formula	system	theory	remark	vertical level above valence band of 3C-SiC (charge +1 to 0) [eV]	Franck-Condon relaxation energy in charge state 0 after the vertical transition from +1 [eV]	vertical level above valence band of 3C-SiC (charge 0 to +1) [eV]	Franck-Condon relaxation energy in charge state +1 after the vertical transition from 0 [eV]	ΔQ between the relaxed geometries of charge states +1 and 0 [amu^½ Å]
Si• dangling bond, back-bonded to C, C and O, near the SiO2/3C-SiC(001) interface	0.7 Å into the 3C-SiC from interface 1	DFT-HSE06	one site in one model; this method failed its lab check	2.31	0.86	0.54	0.91	2.0